First-principles data

a-Nd0.7Ti0.3O1.65 deposited on GaN by dielectric-dependent PBE0 (remark: a learned potential made the glass; 4f levels left out) => calculated E_g (insulator) 5.290 eV
a-Ga0.9Al0.1O1.5 deposited on Si by dielectric-dependent PBE0 (remark: a learned potential made the glass; this method failed its lab check) => calculated E_g (insulator) 4.931 eV
a-Ti0.7Si0.3O1.22N0.52 deposited on Ge by dielectric-dependent PBE0 (remark: a learned potential made the glass; this method failed its lab check) => calculated E_g (insulator) 3.910 eV
a-Hf0.9Ga0.1O1.42N0.35 deposited on 4H-SiC by dielectric-dependent PBE0 (remark: a learned potential made the glass) => calculated E_g (insulator) 4.746 eV
a-P0.9Hf0.1O2.45 deposited on GaN by dielectric-dependent PBE0 (remark: a learned potential made the glass) => calculated E_g (insulator) 9.157 eV
a-Hf0.5Sc0.5O1.5N0.17 deposited on 4H-SiC by dielectric-dependent PBE0 (remark: a learned potential made the glass) => calculated E_g (insulator) 5.056 eV
amorphous La0.9Sc0.1O1.5 on Si by dielectric-dependent PBE0 (remark: a learned potential made the glass; this method failed its lab check) => calculated E_g (insulator) 4.991 eV
a-Zn0.6Y0.4O0.73N0.31 deposited on InGaSb2 by dielectric-dependent PBE0 (remark: a learned potential made the glass; this method failed its lab check) => calculated E_g (insulator) 3.024 eV
a-Mg2Nb2O7 deposited on 4H-SiC by dielectric-dependent PBE0 (remark: a learned potential made the glass) => calculated E_g (insulator) 5.680 eV
a-Al0.6B0.4O0.33N0.78 deposited on Si by dielectric-dependent PBE0 (remark: a learned potential made the glass; this method failed its lab check) => calculated E_g (insulator) 5.069 eV
a-Ca0.5Si0.5O0.91N0.39 deposited on GaN by dielectric-dependent PBE0 (remark: a learned potential made the glass) => calculated E_g (insulator) 5.388 eV
amorphous SnSrO3 on GaN by dielectric-dependent PBE0 (remark: a learned potential made the glass) => calculated E_g (insulator) 4.253 eV